DFT results

TiPt4S3Se7 [P3m1] / GFN1-xTB (tight binding) (remark: doubtful: it relaxed to a cell whose proportions differ from the given one's by over 8%; without LO-TO splitting) / ω_max(Γ): 280 1/cm
C6H8Cl2N2Ni [P2/c], at 1.5 GPa / r2SCAN+rVV10 (remark: without LO-TO splitting) / ω_max(Γ): 3335 1/cm